Q: What does rSCAN give for CoWTaTi (F4̄3m)?
A: The density of states within about 0.2 eV of the Fermi energy is 0.433 states/eV per atom and the average vF is 3.135 10⁵ m/s.

Q: What does DFT-PBEsol give for Co₃Si (P6₃/mmc)?
A: The density of states within about 0.2 eV of the Fermi energy is 1.110 states/eV per atom.

Task: estimate the DFT (LDA) result for PdEu (Cmcm) (remark: doubtful: the average over energy may be far from the value at the Fermi level itself, and can even change the other way).
Answer: density of states within about 0.2 eV of the Fermi energy 4.770 states/eV per atom

Task: estimate the DFT-HSE06 result for IrPd2 (I4/mmm) (at 8 GPa).
Answer: density of states within about 0.2 eV of the Fermi energy 1.069 states/eV per atom and average vF 5.271 10⁵ m/s

Task: estimate the DFT (LDA) result for HgSiSe (P3m1) (at a pressure of 1 GPa).
Answer: density of states within about 0.2 eV of the Fermi energy 0.282 states/eV per atom and average vF 7.286 10⁵ m/s

Q: What does DFT-r2SCAN give for ordered Sn₀.₅Ge₀.₂₅Si₀.₂₅N (I4̄)?
A: The density of states within about 0.2 eV of the Fermi energy is 0.054 states/eV per atom.

Q: What does BEEF-vdW give for BiSb₂Te₄ (R3̄m) (remark: doubtful)?
A: The density of states within about 0.2 eV of the Fermi energy is 0.562 states/eV per atom.

Task: estimate the DFT (LDA) result for SnS (P6₃/mmc).
Answer: density of states within about 0.2 eV of the Fermi energy 0.206 states/eV per atom and average vF 6.947 10⁵ m/s

Q: What does vdW-DF3-opt1 give for Ag₂LaGeSb (P4/nmm) (remark: doubtful)?
A: The density of states within about 0.2 eV of the Fermi energy is 0.163 states/eV per atom.

Q: What does DFT-PBEsol give for VNiSc₂O₆ (R3)?
A: The density of states within about 0.2 eV of the Fermi energy is 0.419 states/eV per atom, the spin polarisation near the Fermi level is -100 % and the maximum spin magnetic moment on a single atom is 1.289 μB.

Q: What does DFT-r2SCAN give for SnCu₂Se₂Te (Imm2)?
A: The density of states within about 0.2 eV of the Fermi energy is 0.038 states/eV per atom.

Task: estimate the OFR2 result for Zr4NiCu (I422).
Answer: density of states within about 0.2 eV of the Fermi energy 1.055 states/eV per atom

Q: What does SCAN give for AuAg (I41/amd) (started as I41/amd)?
A: The density of states within about 0.2 eV of the Fermi energy is 0.251 states/eV per atom and the average vF is 12.40 10⁵ m/s.

Q: What does HISS give for In₃Mn₂Y₃ (P6̄2m)?
A: The density of states within about 0.2 eV of the Fermi energy is 0.407 states/eV per atom, the spin polarisation near the Fermi level is 6.64 % and the maximum spin magnetic moment on a single atom is 4.638 μB.

Task: estimate the BEEF-vdW result for Al₅NiAgBa (Imm2).
Answer: density of states within about 0.2 eV of the Fermi energy 0.314 states/eV per atom

Q: What does DFT (LDA) give for ZrSnPtSe6 (P3m1) (+3% biaxial strain in the (0001) plane)?
A: The density of states within about 0.2 eV of the Fermi energy is 0.197 states/eV per atom, the strain-induced change in total energy is 17.38 meV per atom and the average in-plane stress (tensile positive) is 4.025 GPa.

Task: estimate the DFT-r2SCAN result for Ni7Ge (P-6m2) (+3.6% biaxial strain in the (0001) plane).
Answer: density of states within about 0.2 eV of the Fermi energy 1.303 states/eV per atom, spin polarisation near the Fermi level -69.08 % and maximum spin magnetic moment on a single atom 0.819 μB

Q: What does DFT-r2SCAN give for Fe5CoRh2 (I4/mmm) (-0.75% biaxial strain in the (001) plane)?
A: The density of states within about 0.2 eV of the Fermi energy is 0.280 states/eV per atom, the spin polarisation near the Fermi level is -8.85 %, the maximum spin magnetic moment on a single atom is 3.195 μB, the strain-induced change in total energy is 1.355 meV per atom and the average in-plane stress (tensile positive) is -2.277 GPa.

Task: estimate the DFT-r2SCAN result for MoZn (I4/mmm) (+2% biaxial strain in the (100) plane, other dimensions held).
Answer: density of states within about 0.2 eV of the Fermi energy 0.348 states/eV per atom, strain-induced change in total energy 14.22 meV per atom and average in-plane stress (tensile positive) 7.265 GPa

Task: estimate the rSCAN result for an isolated sheet of NbSeTe (with the lattice vectors of MoSeTe).
Answer: density of states within about 0.2 eV of the Fermi energy 1.089 states/eV per atom

Q: What does HSEsol give for PdPt₄MgSb (P4/mmm) ((001)-plane biaxial strain: +0.75%)?
A: The density of states within about 0.2 eV of the Fermi energy is 0.262 states/eV per atom.

Task: estimate the DFT (LDA) result for ZnNi5 (P-62m).
Answer: density of states within about 0.2 eV of the Fermi energy 1.556 states/eV per atom, spin polarisation near the Fermi level -62.67 % and maximum spin magnetic moment on a single atom 0.372 μB

Task: estimate the optB86b-vdW result for BiIn₂S (P4/mmm).
Answer: density of states within about 0.2 eV of the Fermi energy 0.369 states/eV per atom and average vF 9.015 10⁵ m/s

Task: estimate the DFT-r2SCAN result for RhRuP (F4̄3m).
Answer: density of states within about 0.2 eV of the Fermi energy 0.932 states/eV per atom, average vF 4.808 10⁵ m/s, Hill shear modulus 71.34 GPa, isotropic Young's modulus in the Voigt–Reuss–Hill (VRH) scheme 195.7 GPa, elastic stiffness constant C11 493.1 GPa and elastic stiffness constant C12 133.2 GPa

Task: estimate the HISS result for OsFe₂B₃ (R32).
Answer: density of states within about 0.2 eV of the Fermi energy 0.248 states/eV per atom

Q: What does DFT-PBEsol give for Sn₂Cu₂Sr₃ (Immm)?
A: The density of states within about 0.2 eV of the Fermi energy is 0.666 states/eV per atom.

Task: estimate the revTPSS result for rock-salt NiO ((001)-plane biaxial strain: +0.8%) (remark: not the ground state).
Answer: density of states within about 0.2 eV of the Fermi energy 0.195 states/eV per atom, average vF 2.245 10⁵ m/s, spin polarisation near the Fermi level 36.01 %, maximum spin magnetic moment on a single atom 1.635 μB, strain-induced change in total energy 1.225 meV per atom and average in-plane stress (tensile positive) 3.058 GPa
When unstrained NiO (rock salt, Fm-3m) is measured, the ordered moment is 2 μB (for Ni).

Q: What does DFT (LDA) give for Zr4Ru2NiGa (R-3m)?
A: The density of states within about 0.2 eV of the Fermi energy is 0.802 states/eV per atom.

Q: What does DFT-PBEsol give for Ga4N3P (R3m) (at 4 GPa)?
A: The density of states within about 0.2 eV of the Fermi energy is 0.078 states/eV per atom.

Q: What does HSE03 give for Ir₃Ag₃Co₂ (Amm2)?
A: The density of states within about 0.2 eV of the Fermi energy is 0.429 states/eV per atom, the spin polarisation near the Fermi level is -35.94 % and the maximum spin magnetic moment on a single atom is 2.337 μB.

Task: estimate the AM05 result for TaTi2SiC4 (P3m1) (-4.5% biaxial strain in the (10-10) plane, other dimensions held).
Answer: density of states within about 0.2 eV of the Fermi energy 0.268 states/eV per atom

Task: estimate the DFT-r2SCAN result for an isolated sheet of SnWSeS₃ (with the lattice vectors of WReSeS₃).
Answer: density of states within about 0.2 eV of the Fermi energy 0.448 states/eV per atom